Computed values

With r²SCAN+D3(BJ)-ATM, we obtain for Ba3Ti2SnO9 (Cmmm) (+2.4% uniaxial strain along [100]) a V/N of 13.3 Å^3/atom.
With DFT (LDA), we obtain for lithium bismuthide (P6₃/mmc) (+2.4% uniaxial strain along [11-20]) a ΔE vs. the undeformed cell of 2.305 meV per atom and an axial stress under uniaxial loading (tensile positive) of 1.595 GPa.
With DFT (LDA), we obtain for Cr₃Co₃Ir₂ (P6̄m2) a ΔHf of -0.10 eV/atom.
With LAK, we obtain for NiAs-type titanium(II) sulfide (+3% uniaxial strain along [11-20]) a ΔE vs. the undeformed cell of 4.909 meV per atom and an axial stress under uniaxial loading (tensile positive) of 3.748 GPa.